Calculated properties

Ga2TeSe in P-6m2, No. 187 was studied in r²SCAN+D3(BJ) (remark: doubtful), where its ρ equals 5.233 g/cm3.